First-principles data

1. wurtzite gallium nitride [#186], mercury substituting for gallium, charge -1: DFT (PBEsol) (remark: from a small supercell, whose images affect the defect strongly) shortest Hg–N distance around Hg (×4) 2.21 angstrom, stretching force constant between mercury and each of its 4 nearest nitrogen atoms 6.2 eV/Å²